Calculated properties

CHGNet 0.3.0 (machine-learned potential) gives Mo [I4/mmm] (remark: doubtful: the cell is unstable against strain in DFT) an elastic modulus C11 of 279.9 GPa, an elastic modulus C12 of 162.8 GPa, an elastic modulus C13 of 185.2 GPa, an elastic modulus C33 of 251.2 GPa and an elastic modulus C44 of 44.25 GPa.